{"compound": "a-SiO2 (4.1 Si-CH3/nm²)", "system": "O atom (in a molecule with no bond to the surface; bonded to H and C; donating an H bond to O) of intact adsorbed CF3COOH, surface concentration Γ = 0.69 nm⁻²", "method": "r2SCAN ΔSCF on r2SCAN+rVV10 geometries", "remark": "its lab check passed, but had no case like this; one small patch, and a learned potential made the glass", "O 1s XPS peak position on a binding-energy scale zeroed at the adsorbate-free surface's vacuum level and calibrated with one measured line [eV]": 539.24, "O 1s CLS relative to the substrate component [eV]": 1.91, "initial-state contribution to the substrate-referenced oxygen 1s binding-energy shift [eV]": 1.45, "relaxation contribution to the O 1s chemical shift with respect to the substrate peak [eV]": 0.46}
{"compound": "gaseous ReOCl⁺", "system": "quartet, cation of: chlorooxorhenium", "method": "ωB97X-D3(BJ)", "Hirshfeld atomic charge of Re [e]": 1.00, "Hirshfeld atomic charge of O [e]": -0.10, "Hirshfeld atomic charge of Cl [e]": 0.10, "unpaired spin population on rhenium from Hirshfeld analysis": 2.83, "unpaired spin population on oxygen from Hirshfeld analysis": 0.02, "unpaired spin population on chlorine from Hirshfeld analysis": 0.14}
{"compound": "Ga-substituted wurtzite Al0.67Sc0.33N (16.7% cation-site substitution)", "system": "(0001) layer under equibiaxial strain of +1%, one Al24Sc16Ga8N48 special quasi-random cell, domain-wall-free polarity inversion through the h-BN-like layered structure", "method": "r2SCAN+rVV10", "P_s along c (ΔP/2) [μC/cm2]": 106.0, "average anion displacement relative to the cations [Å]": 1.018, "effective charge per anion over the polarization reversal path [e]": -3.06}
{"compound": "Al(C2H5)2* + TaCl5* → Al(C2H5)2Cl* + TaCl4* on Al3Ta(110) (Al termination)", "method": "harmonic transition-state theory on RPBE//rev-vdW-DF2", "remark": "the program warned about an electronic state", "log10 of the reverse rate coefficient in s⁻¹ per surface site at 300 °C, for unit coverages of the reacting species": -1.8}
{"compound": "amorphous form of In2O3", "system": "In atom (neighbours O at 2.11, 2.15, 2.17, 2.21 and 2.25 Å; H at 1.93 Å; nearest metal In at 3.23 Å; 1.93 Å from the defect) at an O vacancy holding two H (charge +2; as one H on metal and a hydroxyl; the missing O was bonded to 4 In; nearest metals In at 1.9 Å, In at 2.2 Å, In at 2.3 Å, In at 2.5 Å and In at 3.7 Å)", "method": "HSE06 ΔSCF on r2SCAN geometries", "remark": "not checked against measurements; a learned potential made the glass; without the cell's charged background, about 0.2 eV higher per unit of positive charge", "In 3d XPS binding energy shift vs. the mean over In atoms in the defect-free film [eV]": 0.06}
{"compound": "gaseous IrF(NH2)⁺", "system": "triplet, cation of: amidofluoroiridium", "method": "PBE0-D3(BJ)//ωB97X-D3(BJ)", "remark": "the singlet is spin-contaminated, so the true gap is probably about twice this", "electronic energy of the singlet state with respect to the triplet state [eV]": 0.25}
{"compound": "bare (001) surface of C54-TiSi2", "system": "C atom (in C2H6N; bonded to 3 H and N; one of 2 alike) of reacted Ta(NMe2)5 (split into C8H24N4Ta (on Si and Ti) and C2H6N (on Ti)), surface concentration Γ = 0.64 nm⁻²", "method": "RPBE ΔSCF on r2SCAN+rVV10 geometries", "remark": "not checked against measurements; the thin slab distorts; the surface is metastable, as it has a lower form; other products may be lower", "C 1s binding energy plus the adsorbate-free surface's work function, minus the 1s binding energy of C bonded to 3 H and N in gas-phase Ta(NMe2)5 [eV]": -1.37}
{"compound": "amorphous Al2O3 with a surface OH density of 7.2 nm⁻²", "system": "C atom (bonded to 3 H and C) of intact adsorbed MeCHO, surface concentration Γ = 0.90 nm⁻²", "method": "HSE06 ΔSCF on r2SCAN+rVV10 geometries", "remark": "not checked against measurements; one small patch, and a learned potential made the glass; the surface is metastable, as it has a lower form; at best metastable, as a reacted form is lower; less sure, as electrons probably drifted into a level that the hole pulls down", "core-level C 1s binding-energy shift (relative to C bonded to 3 H and C in gaseous MeCHO) [eV]": 0.13}
{"compound": "gaseous WPhF5", "system": "name: pentafluoro(phenyl)tungsten", "method": "r2SCAN-D4//ωB97X-D3(BJ)", "remark": "not checked against measurements", "vertical IE [eV]": 9.63, "adiabatic ionisation potential (AIP) for forming the rearranged cation [eV]": 9.46, "electron affinity (vertical) [eV]": 2.23, "adiabatic electron affinity (AEA) [eV]": 2.70, "vertical detachment energy (VDE) of the anion [eV]": 3.09}
{"compound": "amorphous Si3N4 with surface densities of 4.3 NH2 and 4.3 NH per nm²", "system": "reaction [C4H11N]* + MoO2Cl2 → [C4H11N]·MoO2Cl2 at a full inhibitor layer of butylamine (bound by BuNH2 → C4H11N*; 1.7 per nm²), 10 Pa gas pressure, 1.16 nm² cell", "method": "transition-state theory on r2SCAN+rVV10", "remark": "not checked against measurements; an unconfirmed saddle; its edge-sharing tetrahedra may be unusually reactive; one patch of a glass that a learned potential made; the slab has a lower form; with estimated vibrations", "Arrhenius activation energy of the surface reaction starting from the adsorbed state at 400 °C [eV]": 0.81, "log10 of the attempt frequency for reaction from the adsorbed state in s⁻¹ at 400 °C": 13.2, "log10 of the surface reaction rate constant relative to the adsorbed state, k in s⁻¹, T = 400 °C": 7.1, "log10(k_rev/s⁻¹) at 400 °C": 9.2, "log10 of the reactive uptake coefficient at 400 °C": 0.0}
{"compound": "hydroxylated monoclinic ZrO2 (-111) surface with a bridging OH density of 4.5 nm⁻²", "system": "reaction Ru(tmm)(CO)3 → Ru(tmm)(CO)2* + CO (Ru(tmm)(CO)3 = tricarbonyl(trimethylenemethane)ruthenium) at a full inhibitor layer of (dimethylamino)trimethylsilane (bound by SiMe3(NMe2) + H* → SiC3H9* + C2H7N; 3.0 per nm²), slab cell with a surface area of 1.33 nm²", "method": "optB88-vdW//r2SCAN+rVV10", "remark": "not checked against measurements; from a constrained structure, not a true saddle", "saddle-point energy relative to the isolated reactants [eV]": 3.48, "activation barrier relative to the adsorbed state [eV]": 4.07, "change in transition-state energy on inhibition, inhibited minus uninhibited, most favourable site on each surface [eV]": 2.85}
{"compound": "Al(CH3)2ClI* → Al(CH3)ClI* + CH3* on Al-terminated Al3Ti(110)", "method": "rev-vdW-DF2", "remark": "this method puts whole depositions too far uphill", "surface reaction energy ΔE, each adsorbate in its own cell [eV]": -0.32}
{"compound": "gaseous CoMe(CO)⁻", "system": "doublet, anion of: carbonyl(methyl)cobalt", "method": "ωB97X-D3(BJ)", "zero-point energy E_ZP [eV]": 1.117, "ω_min (harmonic) [cm⁻¹]": 12, "highest vibrational frequency in the harmonic approximation [cm⁻¹]": 3028}
{"compound": "diamond cubic Si", "space_group": "Fd-3m", "system": "Y at a substitutional site (YSi), q = -1, Y displaced from the lattice site after relaxation", "method": "DFT-r2SCAN", "distance r(Y–Si) to the 3 nearest Si atoms adjacent to Y or to its site before relaxation [Å]": 2.79, "interatomic distance between Y and the 4th nearest of the silicon atoms neighboring it or its starting position [Å]": 2.88}
{"compound": "amorphous InGaZnO4 generated with a cooling rate of 270 K/ps", "system": "O atom (of a hydroxyl; neighbours In at 2.18 Å (which has 5 O), In at 2.20 Å (5 O), Zn at 2.45 Å (4 O); H at 0.990 Å; 0.99 Å from the defect) at an O vacancy holding two H (charge +2; as one H on metal and a hydroxyl; the missing O was bonded to 2 In and 2 Ga; nearest metals Ga at 1.8 Å, In at 2.0 Å, Ga at 2.4 Å, In at 2.6 Å and In at 3.7 Å)", "method": "HSE06 ΔSCF on r2SCAN geometries", "remark": "a learned potential made the glass; without the cell's charged background, about 0.2 eV higher per unit of positive charge", "O 1s XPS binding energy shift vs. the mean over O atoms in the defect-free film [eV]": 1.50}
{"compound": "amorphous mixed oxide of indium, gallium and zinc in the atomic proportions 10:1:1", "system": "H atom (neighbours In at 1.81 Å (which has 5 O), In at 1.88 Å (4 O); nearest O at 2.61 and 2.64 Å) at an O vacancy holding two H (charge 0; as two H on metals; the missing O was bonded to 4 In; nearest metals In at 2.1 Å, In at 2.2 Å, In at 2.3 Å, In at 2.3 Å and In at 3.4 Å)", "method": "LAK on r2SCAN geometries", "remark": "such values missed their lab check, which had only other elements; a learned potential made the glass", "electric quadrupole coupling constant C_Q of the ²H nucleus [MHz]": 0.077, "EFG tensor asymmetry": 0.15}
{"compound": "amorphous mixed oxide of indium, gallium and zinc in the atomic proportions 1:3:2", "system": "Ga atom (bonded to 4 O; 3.86 Å from the defect) at interstitial H (charge -1; as a hydroxyl; nearest metals Ga at 2.3 Å, Zn at 2.5 Å, Ga at 2.8 Å, Zn at 2.8 Å and Ga at 2.9 Å)", "method": "HSE06 on r2SCAN geometries", "remark": "such values missed their lab check; a learned potential made the glass; metals trap two of the electrons, and in HSE06 such forms are almost never as stable as charge +1", "nuclear quadrupole coupling constant C_Q of ⁷¹Ga [MHz]": 15.9}
{"compound": "AlCl2I on the mixed aluminum/iridium-terminated IrAl (110) surface", "method": "optB88-vdW//rev-vdW-DF2", "remark": "the same calculation in rev-vdW-DF2 missed its lab check", "adsorption energy E_ads (negative = bound) [eV]": -2.64, "formation energy relative to Al(s), HCl(g), HI(g) and H2(g) [eV]": -5.81}
{"compound": "an O vacancy with added 2 H near the interface of amorphous HfO2 on amorphous In2O3", "system": "5.4 Å into the amorphous HfO2 from interface 1", "method": "DFT-HSE06", "remark": "one site in one model; not checked against measurements", "E_b relative to 2 free H atoms (positive if bound), at fixed charge q = +1 [eV]": 4.11, "E_b relative to 2 free H atoms (positive if bound), at fixed charge q = 0 [eV]": 5.69}
{"compound": "gas-phase reaction WO2H2 → WO2H + H", "method": "CCSD(T)//PBE0-D3(BJ)", "remark": "not checked against measurements", "enthalpy of bond dissociation at 298 K [kJ mol⁻¹]": 338.3}
{"compound": "pseudomorphic Hf on clean MgO(100)", "method": "DFT-PBEsol", "remark": "the same calculation in r2SCAN+rVV10 missed its lab check on wetting", "energy per atom to add ML 1, referenced to strain-free bulk metal (negative if wetting) [eV]": 1.51, "layer-resolved formation energy per atom, ML 2, relative to unstrained bulk metal [eV]": -0.32, "layer-resolved formation energy per atom, ML 3, relative to unstrained bulk metal [eV]": 0.10, "surface energy change Δγ at 1 ML, with the film metal referenced to its bulk [J/m²]": 2.74, "E_b(1 ML) = (E_slab + N E_atom − E_ML/slab)/N [eV]": 5.55}
{"compound": "Dy-substituted wurtzite AlN (8.33% cation-site substitution)", "system": "fully relaxed, single Al44Dy4N48 SQS", "method": "r2SCAN+rVV10", "v_L along c at constant D [km s⁻¹]": 9.55}
{"compound": "bare TiN(100)", "system": "reaction Ru(dmbd)(CO)3 → Ru(dmbd)(CO)2* + CO* (Ru(dmbd)(CO)3 = tricarbonyl(2,3-dimethylbutadiene)ruthenium) at a full inhibitor layer of ethanol (bound by EtOH → C2H5O* + ½ H2; 6.7 per nm²), less one molecule per cell,, 1.78 nm² cell, gas at 10 Pa", "method": "transition-state theory on optB88-vdW//r2SCAN+rVV10", "remark": "not checked against measurements; its electronic state is in doubt; with estimated vibrations", "Arrhenius activation energy of the surface reaction starting from the adsorbed state at 250 °C [eV]": 1.87, "log10 of the surface reaction rate constant relative to the adsorbed state, k in s⁻¹, T = 250 °C": -6.2, "base-10 logarithm of the per-site forward rate in s⁻¹ at 250 °C, assuming no reverse reaction": -14.1}
{"compound": "an isolated pair of neutral K and Pb atoms", "system": "lowest electronic state found", "method": "scalar-relativistic r2SCAN", "HOMO energy at 0.3 Å [eV]": -3.73, "HOMO energy at 0.35 Å [eV]": -3.64, "HOMO energy at 0.4 Å [eV]": -2.85, "HOMO energy at 0.45 Å [eV]": -2.12, "HOMO energy at 0.5 Å [eV]": -2.96, "HOMO energy at 0.6 Å [eV]": -3.59}
{"compound": "reaction TiCpCl3* → Ti(cyclo[CCHCHCHCH])Cl3* + H* on Si-terminated TiSi(210) (axes b < c < a)", "method": "harmonic transition-state theory on RPBE//rev-vdW-DF2", "remark": "a bond is so stretched that an adsorbate may be little more than its pieces; the barrier may be too low, as DFT didn't follow the whole path", "log10 of the reverse rate coefficient in s⁻¹ per surface site at 300 °C, for unit coverages of the reacting species": 5.5}
{"compound": "gas-phase dissociative ionization e⁻ + IrCp(C2Me2)(CO) → IrCp(C2Me2) + CO⁺ + 2 e⁻", "system": "C2Me2: 2-butyne", "method": "B2GP-PLYP-D3(BJ)//ωB97X-D3(BJ)", "remark": "not checked against measurements", "minimum energy thermochemically required for the reaction at 0 K [eV]": 15.29}
{"compound": "cleavage of surface-bound SiO into adsorbed O and Si atoms on the Co/Si-terminated (100) facet of CoSi", "method": "optB88-vdW//rev-vdW-DF2", "remark": "not checked against measurements", "surface reaction energy ΔE, each adsorbate in its own cell [eV]": 0.46}
{"compound": "amorphous mixed oxide of indium, gallium and zinc in the atomic proportions 4:2:3", "system": "Ga atom (bonded to 4 O; 3.18 Å from the defect) at an O vacancy holding two H (charge 0; as two H on metals; the missing O was bonded to 3 In and 1 Zn; nearest metals Zn at 2.1 Å, In at 2.2 Å, In at 2.3 Å, In at 2.5 Å and Zn at 3.1 Å)", "method": "LAK on r2SCAN geometries", "remark": "such values missed their lab check; a learned potential made the glass; the sign means little, as η is near 1", "nuclear quadrupole coupling constant C_Q of ⁷¹Ga [MHz]": -15.4}
{"compound": "free pair of neutral zirconium and tantalum atoms", "system": "most stable electronic state found, E = 0 for the dissociated atoms", "method": "scalar-relativistic LDA", "remark": "not checked against measurements", "potential energy of interaction with the atoms 0.35 Å apart [eV]": 9807.5, "potential energy of interaction with the atoms 0.4 Å apart [eV]": 6723.3, "potential energy of interaction with the atoms 0.45 Å apart [eV]": 4722.3, "potential energy of interaction with the atoms 0.5 Å apart [eV]": 3336.5, "potential energy of interaction with the atoms 0.6 Å apart [eV]": 1742.4, "potential energy of interaction with the atoms 0.7 Å apart [eV]": 985.8}
{"compound": "free pair of neutral scandium and tin atoms", "system": "stationary Sc atom bombarded by Sn at the stated lab energy, classical treatment, repulsive wall only, lowest state found", "method": "scalar-relativistic r2SCAN", "remark": "not checked against measurements", "S_n at 364 eV [eV Å²]": 674, "S_n at 1092 eV [eV Å²]": 1200, "S_n at 3641 eV [eV Å²]": 2070, "S_n at 10922 eV [eV Å²]": 3140}
{"compound": "oxidative addition Ru(CO)4(g) + CH3CH2I(g) → Ru(C2H5)I(CO)4(g)", "method": "PBE0-D3(BJ)//ωB97X-D3(BJ)", "remark": "the same calculation in ωB97M-V missed its lab check on transition metals' reaction enthalpies", "ΔH_rxn at 298 K [kJ mol⁻¹]": -144.8}
{"compound": "gas-phase dissociative electron attachment e⁻ + AlCl2(OiPr) → AlCl2 + OiPr⁻", "method": "r2SCAN-D4//ωB97X-D3(BJ)", "remark": "not checked against measurements", "minimum energy thermochemically required for the reaction at 0 K [eV]": 2.95}